Calculated properties

At the HSE06 level, Na5LiSi2O7 [P1] shows a calculated min. direct gap of 5.44 eV.

At the r²SCAN+rVV10 level, YScSe3 [P63/mmc] shows a net magnetic moment μ of 0.00 Bohr magnetons per atom.

At the r2SCAN level, Cu9Hg2S7 [C2] shows a D_calc of 6.38 g/cm³, an atomisation energy per atom of 3.36 eV/atom and a total DOS at the Fermi energy of 0.275 per eV per atom.

At the r²SCAN+rVV10 level, Ba3Ag2Zn2Sb4 [P-3m1] shows a formation energy from the elements of -0.77 eV/atom.

At the HSE06 level, LiBaPO4 [P63] shows a cell volume per atom of 14.1 A^3/atom.

According to r2SCAN, LuYPt2In [P42/mnm] has a cell volume per atom of 21.4 A^3/atom.

At the HSE06 level, K2LiYF6 [Fm-3m] shows a calculated min. direct gap of 9.10 eV.

According to PBE, ordered InI0.5Br0.5 [P4/mmm] has a D_calc of 4.42 g/cm³, an energy above the convex hull of competing phases of 23 meV/atom and an atomisation energy per atom of 2.39 eV/atom.

According to r2SCAN, NaPbP2Se6 [Pc] has a cell volume per atom of 25.9 A^3/atom.

According to PBE, KYbF3 [Pnma] has a D_calc of 4.88 g/cm³, an energy above the convex hull of competing phases of -6 meV/atom, an atomisation energy per atom of 4.49 eV/atom and a total DOS at the Fermi energy of 0.69 per eV per atom.

At the r2SCAN level, KSbO3 [I213] shows a net magnetic moment μ of 0.00 Bohr magnetons per atom.

At the r²SCAN+rVV10 level, CsCaBi [Cmcm] shows a net magnetic moment μ of 0.00 Bohr magnetons per atom.

According to r2SCAN, LiLuMo2O8 [I-4] has a formation energy from the elements of -2.59 eV/atom.

At the PBE level, Fe2Ga [I4/mcm] shows a formation energy from the elements of 0.11 eV/atom.

At the r²SCAN+U level, hexagonal FeInO3 shows an energy gain of the lowest magnetic state found (collinear or noncollinear) over the trial's own order of 13.0 meV per magnetic atom, a non-collinear energy gain ΔE at fixed cell and atomic positions of 16.8 meV per magnetic atom, an angle between the nearest non-collinear spins of 120 °, an energy gain of noncollinear order over the lowest collinear state of 13.0 meV per magnetic atom, a stabilisation energy of non-coplanar magnetic order with respect to the lowest-energy planar or collinear order of 0.0 meV per magnetic atom and a ΔE = E(FM) − E(lowest order, noncollinear included) of 202 meV per magnetic atom.

According to r²SCAN+U, Sr2FeTaO6 [I4/m] has a D_calc of 6.73 g/cm³ and an energy above the convex hull of competing phases of -48 meV/atom.

According to r2SCAN, Zr2GeH [I4/mcm] has a modulus of rigidity (G) of 94 GPa and a modulus of elasticity of 229 GPa.

According to r²SCAN+U+rVV10, FeF4 [P42/mnm] has a cell volume per atom of 11.9 A^3/atom.

At the PBEsol+U+V (U and V by linear response) level, KLi2MnF6 [P-1] (element: Mn) shows a maximum local magnetic moment (PBEsol+U+V) of 4.18 μ_B.

In the lab, VB (Cmcm) shows a density of 5.6 g/cm³ (orthorhombic, theoretical density). At the PBE level, CrB-type VB shows a D_calc of 5.65 g/cm³, an atomisation energy per atom of 6.67 eV/atom and a total DOS at the Fermi energy of 0.31 per eV per atom.

At the HSE06 level, NaCdP [P63/mmc] shows a calculated min. direct gap of 0.98 eV, a D_calc of 4.03 g/cm³ and an energy above the convex hull of competing phases of 57 meV/atom.

At the r2SCAN level, KMnOF2 [I4/mcm] shows a formation energy from the elements of -2.65 eV/atom.

At the PBE level, LuCo2Si2 [I4/mmm] shows a D_calc of 8.16 g/cm³, an energy above the convex hull of competing phases of -76 meV/atom, an atomisation energy per atom of 5.47 eV/atom and a total DOS at the Fermi energy of 0.52 per eV per atom.

At the HSE06 level, Li2CaGe [P63mc] shows a calculated min. direct gap of 1.21 eV, a D_calc of 2.48 g/cm³ and an energy above the convex hull of competing phases of 17 meV/atom.